Simulation summary

We ran MACE-MPA-0+D3(BJ) (machine-learned potential) on B2S3 (boron trisulfide) (space group P3121) and found that its formation energy from the elements is -0.36 eV/atom. Experimentally, B2S3 (phase not stated) has a formation enthalpy of -240.6 kJ/mol (298 K).